Calculations on the (001) surface of rock-salt ScSb (space group Fm-3m) (8.8 Å film) with DFT (PBEsol) (remark: doubtful: it includes the strain energy of another functional's geometry) yield a specific surface energy of 0.68 J/m^2.

Calculations on ordered ZnS0.875Se0.125 (space group Pm) with DFT (PBE) yield a calculated largest energy gap near the Fermi level of 1.795 eV and a calculated E_gap (HOMO-LUMO) of 1.795 eV.

With DFT-LDA, we obtain for HfTaCr4N6 (space group P3m1) (remark: not the ground state) a N(E) within ~0.4 eV of E_F of 0.797 states/eV per atom, a spin polarization ratio near the Fermi energy of 16.05 % and a highest spin moment of any atom of 1.545 Bohr magnetons.

Calculations on a neutral vacant sulfur site in ordered WS0.5Se1.5 (space group P-1) (pure-element reservoirs, 24-atom supercell) with r²SCAN+D3(BJ) yield a formation enthalpy of 3.76 eV.